crystal & space group & system & functional & remark & result \\
\hline
4H-niobium diselenide & #187 & 2D sheet, 1 layer & PBE+D3(BJ) & - & formation energy from the elements -0.73 eV/atom \\
Ni$_{2}$Co$_{3}$ & #12 & (001) surface, 7.7 Å film & DFT-PBEsol & - & net spin moment 1.33 Bohr magnetons per atom \\
HfWC & P3m1 & neutral C vacancy, 27-atom cell & DFT-PBEsol & - & mean outward relaxation of the nearest neighbours around the defect 0.033 Å; largest host-atom relaxation distance 0.076 Å \\
Bi4Sb4S6Te3Se3 & Pm & - & PBE+D3 & doubtful: it includes the strain energy of another functional's geometry & mixing energy relative to Bi$_{2}$Sb$_{2}$S$_{3}$Se$_{3}$ and Bi$_{2}$Sb$_{2}$S$_{3}$Te$_{3}$ in the Cm structure 9.690 meV/atom \\